Formula, Case, Method, Remark, 298 K reaction enthalpy [kJ mol⁻¹]
the gas-phase reaction SiCl3(CH2CH2CH3) + Si(NH2)(OSiH3)3 → SiCl2(NH2)(CH2CH2CH3) + SiCl(OSiH3)3, second reactant: a molecular model of an amino group on oxide; surface modeled: silicon oxynitride, CCSD(T)//ωB97X-D3(BJ), not checked against measurements, -4.0